Pt7Ni5 (Pmm2), -1% (010) biaxial strain by PBEsol -> lattice constant a 2.668 Å, lattice parameter b 8.088 Å, length of lattice vector c 7.326 Å, calculated density 17.43 g/cm3, average nearest-neighbour interatomic distance 2.556 Å, shortest Ni–neighbor distance in the first coordination shell 2.524 Å
ordered Mg0.25Cd0.25Zn0.5O (R3m), +3% (11-20) biaxial strain by r2SCAN -> lattice constant a 3.343 Å, length of lattice vector c 33.97 Å, calculated density 5.174 g/cm3, average nearest-neighbour interatomic distance 2.013 Å, shortest O–neighbor distance in the first coordination shell 1.968 Å, d_max from O to its first coordination shell 2.248 Å